DFT results

Compound  Space group  System  observed  Theory  Result
monoclinic TaNi5  C2/m  -  -  HSE12s  average DOS within approximately ±0.2 eV of the Fermi level 0.428 states/eV per atom
tetragonal Hf12Al3Sn  P4/mmm  neutral point defect V(Hf) (site 1 of 5), 32-atom cell, from the pure elements  -  DFT-PBEsol  formation energy E_f 2.19 eV
tetragonal LaPd6Bi  P4/mmm  neutral point defect Pd(i), 32-atom cell  -  LAK  average DOS within approximately ±0.4 eV of the Fermi level 0.380 states/eV per atom
TiTa2NbC4  P4/mmm  neutral Nb-on-Ti antisite, 32-atom cell  -  DFT-r2SCAN  mean outward displacement of first-shell atoms from the defect site 0.026 angstrom; largest displacement of a host atom 0.032 angstrom
Nb5Mo4Co  P4/mmm  -  -  PET-OMat-S (machine-learned potential)  heat of formation -0.07 eV/atom
Heusler MnCo2Si  -  -  ordered moment = 3.6 μB (L21, for Mn)  DFT (LDA)  average DOS within approximately ±0.4 eV of the Fermi level 0.516 states/eV per atom; spin polarisation near the Fermi level 20.11 %; largest atomic spin magnetic moment 2.797 μB
trigonal Fe2Co  P-3m1  -  -  DFT-PBEsol  bulk modulus B 216 GPa
monoclinic ordered Ca2Sn0.5Ge0.5Te3  C2/m  -  -  DFT (LDA)  heat of formation -1.18 eV/atom